DFT results

complex of Ga(C2H4)(C2H5)2 with NH3 produced in the gas-phase abstraction reaction between Ga(C2H5)3 and NH2, multiplicity = 2 by PBE0-D3(BJ)//ωB97X-D3(BJ) (remark: not checked against measurements) -> enthalpy at 298 K with respect to the infinitely separated reactants -130.4 kJ/mol
the reactant complex of the gas-phase protolysis Ni(OH)Cl + H2O → Ni(OH)2 + HCl, triplet by PW6B95-D3(BJ)//ωB97X-D3(BJ) (remark: not checked against measurements) -> enthalpy at 298 K with respect to the infinitely separated reactants -69.8 kJ/mol
intermediate in the gas-phase exchange of ligands between W(CH3)6 and Zn(C2H5)2 to give W(C2H5)(CH3)5 and Zn(C2H5)(CH3), on the singlet surface, new bonds made with the old ones still present by PW6B95-D3(BJ)//ωB97X-D3(BJ) (remark: not checked against measurements) -> enthalpy at 298 K with respect to the infinitely separated reactants -13.4 kJ/mol
the reactant complex of the gas-phase abstraction Rh(MeCp)(chd) + Cl → Rh(cyclo[CH2CHCHCHCHCH])(MeCp) + HCl, doublet; chd: 1,3-cyclohexadiene by r2SCAN-D4//ωB97X-D3(BJ) (remark: not checked against measurements) -> enthalpy at 298 K with respect to the infinitely separated reactants -189.9 kJ/mol
intermediate in the homogeneous gas-phase conversion of SiH2INH2 and NH3 into SiH2(NH2)2 and HI via protolysis, spin singlet, having only the reactant's H-N and the product's Si-N among the reacting bonds by PBE0-D3(BJ)//ωB97X-D3(BJ) (remark: not checked against measurements) -> enthalpy at 298 K with respect to the infinitely separated reactants -4.4 kJ/mol
encounter complex in the gas-phase protolytic reaction of SiF4 with HN(CH3)2 yielding SiF3N(CH3)2 and HF, spin-zero state by PBE0-D3(BJ)//ωB97X-D3(BJ) (remark: not checked against measurements) -> enthalpy at 298 K with respect to the infinitely separated reactants -53.7 kJ/mol
an intermediate of the gas-phase oxidative addition Mo(CO)5 + GeH4 → MoH(GeH3)(CO)5, singlet, with both the old and the new bonds by PW6B95-D3(BJ)//ωB97X-D3(BJ) (remark: not checked against measurements) -> enthalpy at 298 K with respect to the infinitely separated reactants -73.4 kJ/mol
pre-reaction complex of the gas-phase protolysis Zn(C2H5)2 + (CH3)3CNH2 → Zn((CH3)3CNH)(C2H5) + C2H6, spin-zero state by PW6B95-D3(BJ)//ωB97X-D3(BJ) (remark: not checked against measurements) -> enthalpy at 298 K with respect to the infinitely separated reactants -43.9 kJ/mol
reactant complex of the gas-phase ligand exchange Rh(MeCp)(chd) + Al(CH3)3 → Rh(CH3)(chd) + Al(MeCp)(CH3)2, singlet; chd: 1,3-cyclohexadiene by r2SCAN-D4//ωB97X-D3(BJ) (remark: not checked against measurements) -> enthalpy at 298 K with respect to the infinitely separated reactants -24.3 kJ/mol
the product complex of the gas-phase ligand exchange Mo(CH3)3F3 + Al(CH3)3 → Mo(CH3)4F2 + Al(CH3)2F, singlet by PW6B95-D3(BJ)//ωB97X-D3(BJ) (remark: not checked against measurements) -> enthalpy at 298 K with respect to the infinitely separated reactants -193.4 kJ/mol
product complex for the gas-phase ligand-exchange reaction WBr5 + AlCl3 → WBr4Cl + AlBrCl2, multiplicity = 2 by PBE0-D3(BJ)//ωB97X-D3(BJ) (remark: not checked against measurements; strong spin-orbit coupling is left out) -> enthalpy at 298 K with respect to the infinitely separated reactants -105.3 kJ/mol
intermediate of the gas-phase ligand exchange Mo((CH3)3CN)2(N(CH3)2)2 + AlH3 → MoH((CH3)3CN)2(N(CH3)2) + AlH2(N(CH3)2), on the singlet surface, new bonds made with the old ones still present by ωB97M-V//ωB97X-D3(BJ) (remark: not checked against measurements) -> enthalpy at 298 K with respect to the infinitely separated reactants -142.6 kJ/mol